Calculated properties

We ran LDA on a Mn atom occupying a Ti lattice site in Co2 Ni1 Si5 Ti1 (space group P3m1, #156) (1 in 4) (remark: doubtful: it includes the strain energy of another functional's geometry) and found that its substitution energy E_sub is 1.12 eV.